DFT results

Within r²SCAN, Zn6S5Te [Cm] (+2% uniaxial strain along [010]) (remark: without LO-TO splitting) is found to have a highest optical phonon frequency at Γ of 335 cm⁻¹.